DFT results

Calculations on In6SnZn (#12) with r2SCAN yield a formation energy of 0.08 eV/atom.
With r2SCAN, we obtain for MgNiGa2 (Cmcm) a formation energy of -0.34 eV/atom.
With r2SCAN, we obtain for Zr2S3 (R-3) a formation energy of -1.82 eV/atom.
Calculations on Cs2Se3V (#63) with r2SCAN+rVV10 yield a formation energy of -1.28 eV/atom.